- bare TiN(100) slab, reaction RuCp2 → C10H9Ru* + H* (by C-H scission, with the H going to the surface's N; RuCp2 = bis(cyclopentadienyl)ruthenium) at a full inhibitor layer of pyridine (bound by pyridine → C5H4N* + ½ H2; 4.5 per nm²), 1.78 nm² periodic slab, gas held at 10 Pa: transition-state theory on r2SCAN+rVV10 (remark: not checked against measurements; from a constrained structure, not a true saddle; the final products' energy is unknown; with estimated vibrations) lg(r_net / s⁻¹) per site, competing pathways excluded, T = 150 °C -39.1, lg(r_net / s⁻¹) per site, competing pathways excluded, T = 250 °C -31.6, lg(r_net / s⁻¹) per site, competing pathways excluded, T = 350 °C -26.4
- amorphous SiO2 with 4.1 OH per 100 Å² of surface, reaction O-H* + HfCpCl3 → O-Hf(C5H5)Cl2* + HCl (HfCpCl3 = trichloro(cyclopentadienyl)hafnium) at a full inhibitor layer of acetic acid (bound by AcOH + OH* → C2H3O2* + H2O; 3.4 per nm²), less one molecule per cell,, 1.45 nm² periodic slab, gas held at 10 Pa: transition-state theory on ωB97M-V//r2SCAN+rVV10 (remark: not checked against measurements; one patch of a glass that a learned potential made; the slab has a lower form; with estimated vibrations) lg(r_net / s⁻¹) per site, competing pathways excluded, T = 150 °C 3.2, lg(r_net / s⁻¹) per site, competing pathways excluded, T = 250 °C 2.5, lg(r_net / s⁻¹) per site, competing pathways excluded, T = 350 °C 2.0
- a-Si3N4 with an areal density of 4.3 per nm² for NH2 and 4.3 per nm² for NH, reaction N-H* + MoO2Cl2 → N-MoO2Cl* + HCl at a full inhibitor layer of methanesulfonic acid (bound by MeSO3H + NH2* → CH3SO3* + NH3; 3.4 per nm²), 1.16 nm² periodic slab, gas held at 10 Pa: transition-state theory on optB88-vdW//r2SCAN+rVV10 (remark: not checked against measurements; its edge-sharing tetrahedra may be unusually reactive; one patch of a glass that a learned potential made; the slab has a lower form; with estimated vibrations) lg(r_net / s⁻¹) per site, competing pathways excluded, T = 250 °C -9.8, lg(r_net / s⁻¹) per site, competing pathways excluded, T = 400 °C -7.8, lg(r_net / s⁻¹) per site, competing pathways excluded, T = 550 °C -6.4
- amorphous Al2O3 with 7.2 OH per 100 Å² of surface, reaction Mo(CO)6 → Mo(CO)5* + CO at a full inhibitor layer of benzenethiol (bound by PhSH + OH* → C6H5S* + H2O; 2.7 per nm²), less one molecule per cell,, 1.11 nm² periodic slab, gas held at 10 Pa: transition-state theory on r2SCAN+rVV10 (remark: not checked against measurements; one patch of a glass that a learned potential made; the slab has a lower form; with estimated vibrations) lg(r_net / s⁻¹) per site, competing pathways excluded, T = 150 °C -11.0, lg(r_net / s⁻¹) per site, competing pathways excluded, T = 250 °C -9.0, lg(r_net / s⁻¹) per site, competing pathways excluded, T = 350 °C -7.6
- clean Ru(0001), reaction Ru(dmbd)(CO)3 → C9H9O3Ru* + H* (by C-H scission; Ru(dmbd)(CO)3 = tricarbonyl(2,3-dimethylbutadiene)ruthenium), 1.01 nm² periodic slab, gas held at 10 Pa: transition-state theory on optB88-vdW//r2SCAN+rVV10 (remark: r2SCAN+rVV10 missed its lab check on sticking probabilities; other bonds change too; with estimated vibrations) lg(r_net / s⁻¹) per site, competing pathways excluded, T = 150 °C 4.2, lg(r_net / s⁻¹) per site, competing pathways excluded, T = 250 °C 4.1, lg(r_net / s⁻¹) per site, competing pathways excluded, T = 350 °C 4.1, lg(r_net / s⁻¹) per site, competing pathways excluded, T = 450 °C 4.1
- clean Cu(111), reaction Hf(OtBu)4 → C16H35HfO4* + H* (by C-H scission; Hf(OtBu)4 = tetrakis(tert-butoxo)hafnium) at a full inhibitor layer of ethanol (bound by EtOH → C2H5O* + ½ H2; 4.7 per nm²), less one molecule per cell,, 1.48 nm² periodic slab, gas held at 10 Pa: transition-state theory on optB88-vdW//r2SCAN+rVV10 (remark: not checked against measurements; assumes that the H is carried off; the inhibitors move aside, over an unknown barrier; with estimated vibrations) lg(r_net / s⁻¹) per site, competing pathways excluded, T = 150 °C -10.5, lg(r_net / s⁻¹) per site, competing pathways excluded, T = 250 °C -9.6, lg(r_net / s⁻¹) per site, competing pathways excluded, T = 350 °C -8.9
- clean W(110), reaction Mo(CO)6 → Mo(CO)5* + CO* at a full inhibitor layer of octylphosphonic acid (bound by OctPO3H2 → PC8H18O3* + ½ H2; 5.4 per nm²), 1.48 nm² periodic slab, gas held at 10 Pa: transition-state theory on rev-vdW-DF2//r2SCAN+rVV10 (remark: not checked against measurements; from a constrained structure, not a true saddle; the final products' energy is unknown; the inhibitors move aside, over an unknown barrier; with estimated vibrations) lg(r_net / s⁻¹) per site, competing pathways excluded, T = 150 °C -107.5, lg(r_net / s⁻¹) per site, competing pathways excluded, T = 250 °C -87.5, lg(r_net / s⁻¹) per site, competing pathways excluded, T = 350 °C -73.8